Simulation summary

Compound & Symmetry & Case & Method & DOS near EF (about ±0.2 eV) [states/eV per atom] & Spin polarization near the Fermi level [%] & Maximum local spin moment [μB] \\
\hline
La2FeTe & R-3m & on the lattice of La2GaTe & DFT-HSE06 & 0.542 & -4.76 & 2.625 \\